We ran DFT-r2SCAN on an K atom dissolved interstitially in amorphous Ru50Ti50 (relaxed from the largest voids, mean over sites) (remark: a learned potential made the glass) and found that its Bader charge of K at the transition state of the easiest hop is 0.50 e, its K Bader volume in the transition state for the lowest-barrier migration hop is 14.8 Å3, its magnetic moment of K at the saddle point of the lowest-barrier hop is 0 μB and its nearest-neighbor distance of K at the saddle point of the lowest-barrier hop is 2.61 Å.
When K_{Al} in cubic scandium trialuminide (Al3Sc) in Pm-3m is calculated with DFT-r2SCAN, the Bader charge on K is 0.47 e, the μ(K) is 0 μB, the V_rel is 21.6 Å3, the d_min(K-Sc) is 3.00 Å and the d_min(K-Al) is 3.02 Å.
When K diffusing by the vacancy mechanism in trigonal tungsten semicarbide (W2C) in P-31m (on W's site, paired with a vacancy of W) is calculated with DFT-r2SCAN, the Q_Bader(K), lowest-energy state is 0.60 e, the local magnetic moment on K in the most stable configuration is 0 μB, the ground-state relaxation volume is 1.0 Å3, the nearest potassium-carbon separation in the lowest-energy state is 2.59 Å and the nearest potassium-tungsten separation in the lowest-energy state is 2.74 Å.
When K migration by the vacancy mechanism in ZrSi2 in Cmcm (on Si's site, paired with a vacancy of Si, axes c < a < b) is calculated with DFT-r2SCAN, the Q_B(K, TS) from Bader charge analysis is 0.54 e, the m_K at the TS is 0 μB, the relaxation volume at the saddle point is 14.9 Å3, the shortest K–Si separation in the transition-state geometry is 2.82 Å and the shortest K–Zr separation in the transition-state geometry is 2.86 Å.
We ran DFT-r2SCAN on K on Al's site in Ti2AlN in P63/mmc and found that its Bader charge on K is 0.37 e, its μ(K) is 0 μB, its V_rel is 11.9 Å3, its d_min(K-Ti) is 2.89 Å and its d_min(K-Al) is 3.09 Å.